Simulation summary

According to r2SCAN meta-GGA, trigonal La5Nd3O12(11-20) (P3m1) has a surface energy of 1.3 J/m².

At the HSE06 hybrid DFT level, hexagonal GaO3Sc (P63/mmc) shows a V/N of 11 A^3/atom.

According to r²SCAN+U, a neutral vacant Ni site (Va_Ni) in orthorhombic Nb2Ni4O9 (Pbcn) has a net magnetic moment of the vacancy supercell relative to the pristine supercell of 4 μB.

At the r²SCAN+U level, orthorhombic Mo2O8RhSc (Immm) shows a V/N of 11 A^3/atom.

According to r2SCAN meta-GGA, rhombohedral Ag7Nb8O24 (R3) has a formation energy from the elements of -2.1 eV per atom.

At the r2SCAN meta-GGA level, gamma''-NbNi3 (I4/mmm) shows a modulus of elasticity in shear of 97 GPa and a Young's modulus (Y) of 254 GPa.

At the r2SCAN meta-GGA level, rhombohedral Al3Cu2MgPS5 (R3m) shows a net magnetic moment μ of 0.0 μB per atom.

According to r2SCAN meta-GGA, orthorhombic Al39Ti19Zr2 (Pmm2) has a formation energy from the elements of -0.5 eV per atom.